Computed values

La2Ir2I in P6_3/mmc, neutral La_Ir defect, 30-atom cell, from the pure elements by optB88-vdW (remark: doubtful: it includes the strain energy of another functional's geometry) -> formation energy 3.07 eV
AgF<sub>2</sub>Li in P3m1 by GGA-PBE -> computed widest gap near the Fermi level 1.671 eV, computed gap between filled and empty levels 1.671 eV